DFT results

| Formula | Space group | Theory | Remark | Result |
|---|---|---|---|---|
| MgCd₂Zn₃Se₆ | Cm | r²SCAN | - | harmonic average of the effective mass of holes over crystal directions 0.353 mₑ |
| Na₃Ba₃P₂Sb | P6̄2m | GGA-PBEsol | - | harmonic average of the effective mass of holes over crystal directions 0.294 mₑ; polycrystalline shear modulus in the Voigt-Reuss-Hill approximation 23.39 GPa; modulus of elasticity (Hill average) 57.00 GPa; elastic stiffness coefficient c11 57.90 GPa; elastic stiffness coefficient c12 16.86 GPa |
| CdHgZnS₃ | Imm2 | GGA-PBEsol | - | harmonic average of the effective mass of holes over crystal directions 0.213 mₑ; polycrystalline shear modulus in the Voigt-Reuss-Hill approximation 20.84 GPa; modulus of elasticity (Hill average) 56.57 GPa; Poisson's ratio (Voigt–Reuss–Hill average) 0.357; aggregate compressional wave velocity VP 4.049 km/s |
| HgCd2ZnTe4 | I-4 | MS-B86bl | - | harmonic average of the effective mass of holes over crystal directions 0.114 mₑ |
| Cs₂CaBrClI₂ | Immm | r²SCAN+D3(BJ) | doubtful | harmonic average of the effective mass of holes over crystal directions 1.399 mₑ |
| K₂GeBr₄ | C2/m | TPSS | - | harmonic average of the effective mass of holes over crystal directions 1.108 mₑ |
| Cs₃Rb₂AgSb₂ | R3̄m | GGA-PBEsol | - | harmonic average of the effective mass of holes over crystal directions 0.931 mₑ; polycrystalline shear modulus in the Voigt-Reuss-Hill approximation 6.77 GPa; modulus of elasticity (Hill average) 17.58 GPa; elastic stiffness coefficient c11 27.95 GPa; elastic stiffness coefficient c12 11.30 GPa |
| LiSr₂AgO₄ | P4/mmm | AM05 | - | harmonic average of the effective mass of holes over crystal directions 0.978 mₑ; polycrystalline shear modulus in the Voigt-Reuss-Hill approximation 53.58 GPa; modulus of elasticity (Hill average) 134.7 GPa; elastic stiffness coefficient c11 233.9 GPa; elastic stiffness coefficient c12 46.24 GPa |